orthorhombic LaGaSe2 [Pmc21] was studied in r2SCAN+rVV10, where its formation energy per atom equals -1.60 eV/atom.

Within r2SCAN+rVV10, cubic GaCr4Te8 [F-43m] is found to have a bulk modulus of 43 GPa.

rhombohedral YScAu4Zn2 [R-3m] was studied in r2SCAN, where its unscreened Drude plasma energy equals 5.94 eV, its lowest bare plasma energy over all polarisations equals 4.88 eV, its lowest plasmon excitation energy equals 12.05 eV, its Q_LSP (−ε′/ε″) at 633 nm equals 0.87, its solar absorptance at zero transmittance equals 30 % and its T_vis of a 10 nm film equals 38 %.

cubic Y2PdAg [Fm-3m] was studied in r2SCAN, where its CIE 1976 lightness equals 72, its CIE 1976 a* coordinate equals -1, its b* coordinate in CIELAB colour space equals 21 and its C* value in CIELAB color space equals 21.

Within r2SCAN, orthorhombic WMo2MnB4 [Amm2] is found to have an elastic stiffness C11 of 519 GPa, an elastic stiffness C12 of 168 GPa, an elastic stiffness C13 of 192 GPa, an elastic stiffness C22 of 489 GPa, an elastic stiffness C23 of 196 GPa and an elastic stiffness C33 of 512 GPa.

monoclinic Ba3PbO4 [C2/m] was studied in r2SCAN, where its volume per atom equals 20.8 Å³ per atom.

Within r2SCAN+rVV10, FrPaAs2 [R-3m] is found to have an electron effective mass in the ab plane of 9.6 m0 and a conduction-band effective mass along c of 4.1 m0.

Ba2Ni3 [P-3m1] was studied in r2SCAN+rVV10, where its unscreened Drude plasma energy equals 2.75 eV, its lowest bare plasma energy over all polarisations equals 2.02 eV, its lowest plasmon excitation energy equals 6.57 eV, its solar absorptance at zero transmittance equals 46 %, its T_vis of a 10 nm film equals 38 % and its hyperbolic window width equals 0.00 eV.

orthorhombic Cr3N [C2221] was studied in r2SCAN, where its resistivity–mean free path product along the worst axis equals 87.0 ×10⁻¹⁶ Ω m².

Within r2SCAN, rhombohedral ordered Hf0.75Zr0.25Nb2 [R3m] is found to have a magnetization M of 0.11 Bohr magnetons per atom.

Within r2SCAN, orthorhombic La5YCu6 [Immm] is found to have a Cu 3d PDOS per atom integrated over occupied states of 9.7 and a band center ε_3d − E_F of occupied Cu states of -3.07 eV.

Within r2SCAN, SrCu2Zn2 [C2/c] is found to have an unscreened Drude plasma energy of 4.53 eV, a lowest bare plasma energy over all polarisations of 4.16 eV, a lowest plasmon excitation energy of 10.80 eV, a Q_LSP (−ε′/ε″) at 633 nm of 1.2, a solar absorptance at zero transmittance of 27 % and a T_vis of a 10 nm film of 36 %.

Cs2KMg2H7 [I4/mmm] was studied in r2SCAN, where its computed bandgap energy equals 3.77 eV.

Within r2SCAN+rVV10, rhombohedral Rb2PtH2 [R-3m] is found to have a computed E_g^dir of 2.44 eV and a computed E_g (with SOC) of 2.00 eV.

Within r2SCAN, Rb2Pa(IO3)6 [R-3] is found to have a volume per atom of 17.6 Å³ per atom.

monoclinic TlIn5Cl6 [C2/m] was studied in r2SCAN+rVV10, where its main component V_zz of the EFG tensor at Tl equals 13.9 ×10²¹ V/m² and its thallium electric field gradient (EFG) asymmetry parameter equals 0.48.